Computed values

- orthorhombic CeAm2Po3 (Immm): r2SCAN+rVV10 Bader volume averaged over Ce sites 24.9 Å3, Bader volume averaged over Am sites 25.7 Å3, Bader volume averaged over Po sites 45.8 Å3
- Ti2Nb5Mo4 (C2/m): r2SCAN Bader volume averaged over Ti sites 11.0 Å3, Bader volume averaged over Nb sites 16.7 Å3, Bader volume averaged over Mo sites 19.8 Å3
- monoclinic ZnC2O4N4H6 (Pc): r2SCAN+rVV10 Bader volume averaged over Zn sites 10.1 Å3, Bader volume averaged over C sites 3.4 Å3, Bader volume averaged over O sites 14.8 Å3, Bader volume averaged over N sites 11.7 Å3, Bader volume averaged over H sites 2.7 Å3
- tetragonal NiRhAu2 (P4mm): r2SCAN Bader volume averaged over Ni sites 10.4 Å3, Bader volume averaged over Rh sites 14.8 Å3, Bader volume averaged over Au sites 17.3 Å3